Compound, Symmetry, Functional, Magnetic moment [μB per atom]
B3 Li6 Sb1, C2/m, r²SCAN, 0.00